Calculated properties

LaAl2SnSi (Cmcm) by mBEEF → density of states within about 0.4 eV of the Fermi level 0.595 states/eV per atom